Pd<sub>4</sub>Ca<sub>3</sub>Ge<sub>2</sub> [#12] by DFT (r2SCAN) => average volume of calcium atoms by Bader partitioning 14.4 Å3, average volume of palladium atoms by Bader partitioning 24.5 Å3, average volume of germanium atoms by Bader partitioning 23.0 Å3